Simulation summary

formula	case	method	remark	ΔE_elec(triplet − singlet) [eV]
gaseous LaCp2⁻	singlet, anion of: bis(cyclopentadienyl)lanthanum	r2SCAN-D4//ωB97X-D3(BJ)	a ground state's spin is unsure	0.01